Compound & Space group & System & Functional & Result \\
\hline
CuAl2Se4 & I-42m & (101) surface, 19.1 Å film & PET-OMat-S (machine-learned potential) & surface energy 0.5 J/m2 \\
Zr2PdPtGe2 & Pmc21 & - & MACE-MPA-0 (machine-learned potential) & transverse speed of sound in a polycrystal 2.787 km/s; elastic Debye temperature 357.6 K \\
Sr2Pd2Bi3 & - & thin (100)-oriented layer, ca. 11 Å thick, in the ordered crystal's own setting, outermost Bi sites occupied by As & LDA & calculated band gap 0.0 eV \\
FeIr7 & Fm-3m & - & PBEsol & density of states within about 0.4 eV of the Fermi level 0.955 states/eV per atom; largest spin moment on one atom 2.655 μB \\